First-principles data

Lu3BiO6 [R-3, #148] / r2SCAN meta-GGA / average volume per atom 14.9 A^3/atom
InGa3Sb2As2 [P3m1, #156] / DFT (PBEsol) / average volume per atom 27.0 A^3/atom